With r2SCAN on HSE06 geometries, we obtain for a vacancy of O in rutile SnO2 [P42/mnm] (charge +1, spin 1/2, about C2v symmetry, nucleus: Sn with 6 O at 2.05 to 2.08 Å, 3.78 Å from the atom with the most spin, mean of 2 alike) (remark: the isotropic part lacks core polarization) an isotropic ¹¹⁹Sn hyperfine coupling constant A$_{iso}$ of -203 MHz and an anisotropic ¹¹⁹Sn hyperfine coupling constant b (A∥ = a + 2b) of -0.07 MHz.